- Ti2HfCN2 (space group Imm2), neutral vacant Hf site, periodic cell with 30 atoms: LAK electronic DOS in a window of about ±0.4 eV centered on the Fermi energy 0.273 states/eV per atom